DFT results

According to PBEsol+DMFT, S substituting for Se in Ni$_{5}$InSe (P4/mmm) (substitution level 1/4) has a largest lasting moment of a d shell in the paramagnet of 0.090 μB and a largest instantaneous moment of a d shell of 0.986 μB.
At the r2SCAN+rVV10 level, Ga substituting for Cr in C15 NbCr2 (Fd-3m) (1 in 16) shows a density of states within about 0.4 eV of the Fermi level of 0.882 states/eV per atom.
At the PBEsol level, the (11$\bar{2}$0) facet of GaAl$_{3}$As$_{2}$Sb$_{2}$ (P3m1) (d$_{slab}$ = 6.3 Å) shows an electron affinity of 4.6 eV.
At the SCAN level, Mg$_{2}$MnGaN$_{4}$ (Pmn2$_{1}$) shows a magnetic moment of 0.2 μB per atom.
According to HSE06, Hg substituting for Al (site 1 of 4) in Al (P31m) (1 in 54) has a density of states within about 0.4 eV of the Fermi level of 0.398 states/eV per atom.
At the PBEsol level, Co substituting for Mg in dimagnesium carbide (Fm$\bar{3}$m) (substitution level 1/32) shows a net spin moment of the cell of 3 μB and a largest spin moment on one atom of 1.940 μB.
At the r2SCAN level, Y substituting for Nb in AlB2-type niobium diboride (P6/mmm) (dopant: Y, 12.5%) shows a density of states within about 0.4 eV of the Fermi level of 0.310 states/eV per atom.
According to BLYP, Mg substituting for Mn (site 1 of 2) in WMn2 (P63/mmc) (1 in 24) has a density of states within about 0.4 eV of the Fermi level of 1.269 states/eV per atom.
At the r2SCAN level, neutral Al on the Ga site (next to 4 As) in Ga$_{2}$Al$_{3}$PAs$_{4}$ (Imm2) (30-atom supercell) shows a mean outward shift of the defect site's first shell of neighbours of -0.001 Å and a largest shift of a host atom of 0.003 Å.
According to SCAN, the (10$\bar{1}$0) facet of potassium chromium disulfide (P$\bar{3}$m1) (d$_{slab}$ = 12.4 Å) has an electron affinity of 2.9 eV.
At the PET-OMAD-S (machine-learned potential) level, W6Ag (R-3) shows a volume of 16 Å³ per atom.
At the vdW-DF-cx level, Si substituting for As in LaAuAs (P6$_{3}$/mmc) (substitution level 1/8) (remark: doubtful: it includes the strain energy of another functional's geometry) shows a substitution energy of 0.0 eV.